First-principles data

| crystal | symmetry | system | theory | remark | result |
|---|---|---|---|---|---|
| MoS$_{2}$ | P6$_{3}$/mmc, hexagonal | F$_{S}$ center | r2SCAN+rVV10 with HSE06 band edges | The perfect crystal gains by a distortion that a defect or a carrier set off in another calculation, so it is probably unstable at 0 K, and these numbers are for the undistorted form | (+1/0) charge transition level above the VBM 0.76 eV; (+1/0) charge transition level below the CBM 0.99 eV; (0/-1) charge transition level above the VBM 1.74 eV; (0/-1) charge transition level below the CBM 0.00 eV |
| Sr$_{2}$ZnS$_{3}$ | Pnma, orthorhombic | Zn$_{S}$ center, site 4c at 0.01 0.25 0.4 | DD-RSH-CAM | - | (+2/+1) charge transition level above the VBM 2.07 eV; (+2/+1) charge transition level below the CBM 2.00 eV; (+1/0) charge transition level above the VBM 2.56 eV; (+1/0) charge transition level below the CBM 1.51 eV; (0/-1) charge transition level above the VBM 3.30 eV; (0/-1) charge transition level below the CBM 0.77 eV |
| orthoenstatite-type MgGeO$_{3}$ | - | Li$_{Mg}$ center, site 8c at 0.16 0.12 0.51 | r2SCAN with HSE06 band edges | further charges may be stable | (0/-1) charge transition level above the VBM 1.79 eV; (0/-1) charge transition level below the CBM 3.20 eV |
| ordered Cd$_{0.25}$Zn$_{0.75}$Te | P$\bar{4}$3m, cubic | Li$_{Cd}$ center | hybrid DFT (HSE06) | - | (0/-1) charge transition level above the VBM 0.08 eV; (0/-1) charge transition level below the CBM 1.96 eV |
| HgCd$_{2}$Se$_{3}$ | Cc, monoclinic | In$_{Cd}$ center, site 4a at 0.5 0.08 0.5 | hybrid DFT (HSE06) | - | (+1/0) charge transition level above the VBM 0.94 eV; (+1/0) charge transition level below the CBM 0.00 eV |
| scheelite-type CaMoO4 | I41/a | interstitial Ca | r2SCAN with HSE06 band edges | further charges may be stable | (+2/+1) charge transition level above the VBM 3.45 eV; (+2/+1) charge transition level below the CBM 1.43 eV; (+1/0) charge transition level above the VBM 4.12 eV; (+1/0) charge transition level below the CBM 0.76 eV |
| ordered Ga$_{0.25}$Al$_{0.75}$N | Pmn2$_{1}$, orthorhombic | V$_{Ga}$ center | r2SCAN with HSE06 band edges | - | (-2/-3) charge transition level above the VBM 3.20 eV; (-2/-3) charge transition level below the CBM 1.77 eV |
| Ba$_{2}$CaUO$_{6}$ | C2/m, monoclinic | Ca$_{U}$ center | r2SCAN with HSE06 band edges | - | (-1/-2) charge transition level above the VBM 1.83 eV; (-1/-2) charge transition level below the CBM 2.28 eV; (-2/-3) charge transition level above the VBM 2.02 eV; (-2/-3) charge transition level below the CBM 2.09 eV; (-3/-4) charge transition level above the VBM 2.18 eV; (-3/-4) charge transition level below the CBM 1.93 eV |
| Hg$_{2}$P$_{2}$O$_{7}$·2H$_{2}$O | P$\bar{1}$, triclinic | N$_{O}$ center, site 2i at 0.12 0.17 0.56 | hybrid DFT (HSE06) | - | (+1/-1) charge transition level above the VBM 2.13 eV; (+1/-1) charge transition level below the CBM 1.64 eV |
| Zn2Te3O8 | C2/c | F on O's site, site 8f at 0.2 0.39 0.19 | r2SCAN with HSE06 band edges | - | (+1/-1) charge transition level above the VBM 3.16 eV; (+1/-1) charge transition level below the CBM 1.60 eV |
| sapphire (Al$_{2}$O$_{3}$) | - | (Zn$_{Al}$–V$_{Al}$) defect complex | DFT (r2SCAN) | Zn_Al–v_Al(-4) may not be converged; Zn_Al–v_Al can rearrange into a lower defect | (-3/-4) charge transition level above the VBM 2.04 eV |
| Si$_{2}$N$_{2}$O | Cmc2$_{1}$, orthorhombic | (C$_{N}$–V$_{O}$) defect complex | hybrid DFT (HSE06) | - | (-1/-2) charge transition level above the VBM 6.42 eV; (-1/-2) charge transition level below the CBM 0.19 eV |